{"compound": "Al4B2N2As3P", "space_group": "P1", "system": "at 15 GPa", "method": "DFT (LDA)", "theoretical band gap [eV]": 0.00}
{"compound": "orthorhombic lanthanum orthotantalate", "method": "DFT-PBEsol", "theoretical band gap [eV]": 3.32}